bixbyite In2O3 in Ia-3, N on O's site next to N on O's site, charge +3, spin 1/2, about C1 symmetry, nucleus: In with 5 O at 2.09 to 2.18 Å, 3.58 Å from the atom with the most spin
functional: HSE06
remark: the isotropic part lacks core polarization
isotropic ¹¹⁵In hyperfine coupling a: 9.70 MHz
axial ¹¹⁵In hyperfine coupling b (A∥ = a + 2b): 1.74 MHz